Calculated properties

We ran DFT-HSE06 on the P interstitial in alpha-Al₂O₃ (remark: the guest may have taken a host atom's site) and found that its d_min(P–Al), q = -3 is 2.09 angstrom.